Calculated properties

When AlGeO3 in P-31m is calculated with hybrid DFT (HSE06), the net moment is 0.0 μB per atom.
When Sc3InS6 in R3 is calculated with r2SCAN's bands fitted to HSE06's (with spin-orbit coupling), the band gap of the bands used, in HSE06 with spin-orbit coupling is 2.37 eV.
When MoRu3 in P63/mmc is calculated with DFT (r2SCAN), the net moment is 0.0 μB per atom.
We ran DFT (r2SCAN) on the Y6CN2 (40-1) surface in C2/m and found that its work function is 3.1 eV.
We ran DFT (r2SCAN) on CaGaP in Pna21 and found that its computed least direct gap is 0.13 eV.
We ran DFT (r2SCAN) on CdIn4I6 in P4/mnc and found that its energy of formation is -0.6 eV per atom.
When SrGe4O9 in P321 is calculated with DFT (r2SCAN), the density is 4.87 g/cm³ and the cohesive energy is 5.14 eV/atom.
We ran DFT (r2SCAN) on SmRuGe in P4/nmm and found that its plasma energy in r2SCAN is 3.20 eV, its resistivity at 300 K of a square wire 8 nm wide in r2SCAN is 71.0 μΩ cm, its phonon-limited resistivity at 77 K by Ziman's formula in r2SCAN is 10.61 μΩ cm, its Drude lifetime of the electrons at 300 K in r2SCAN is 8.2 fs, its rise of the phonon-limited resistivity with temperature at 300 K in r2SCAN is 0.352 % per K and its ratio of the highest to the lowest resistivity by direction is 1.11.
When SrCaCd2O4 in R-3m is calculated with DFT (r2SCAN), the volume is 14 Å³ per atom.
When Ta13W3 in Amm2 is calculated with r2SCAN with the coupling to phonons, the Sommerfeld coefficient γ in r2SCAN is 69.48 mJ/(mol K²).
When Ca2YSbO6 in P21/c is calculated with DFT (r2SCAN), the lattice thermal conductivity along a at 300 K by the Boltzmann equation in r2SCAN is 3.97 W/(m K), the lattice thermal conductivity along b at 300 K by the Boltzmann equation in r2SCAN is 4.01 W/(m K), the lattice thermal conductivity along c at 300 K by the Boltzmann equation in r2SCAN is 4.03 W/(m K), the free path beyond which half of the heat is carried at 300 K by the Boltzmann equation in r2SCAN is 33.7 nm, the mean lattice thermal conductivity with one isotope of each element at 300 K by the Boltzmann equation in r2SCAN is 4.13 W/(m K) and the share of the heat-carrying phonons' scattering that is by four-phonon collisions at 300 K by the Boltzmann equation in r2SCAN is 14.0 %.
As measured, TiO2 (brookite, Pbca) has a mean surface energy of 1 J/m² (calorimetry). When the (121) surface plane of brookite (TiO2) is calculated with DFT (r2SCAN), the surface energy is 1.0 J/m².
We ran DFT (r2SCAN) on ordered Hg0.4Cd0.4Zn0.2Te in I-4m2 and found that its electronic permittivity by r2SCAN is 10.16.
We ran DFT (r2SCAN) on YInS3 in P21/m and found that its density is 3.58 g/cm³, its energy above competing phases is 52 meV/atom and its cohesive energy is 4.61 eV/atom.
When ThSbSe in P4/nmm is calculated with r2SCAN, intrinsic part, bands filled at 300 K, the spin Hall conductivity in r2SCAN with the spin along its own flow is 68 ħ/e S/cm and the spin Hall conductivity in r2SCAN is -51 ħ/e S/cm.
When the (105) surface of alpha-WB in I41/amd is calculated with DFT (r2SCAN), the work function is 5.0 eV.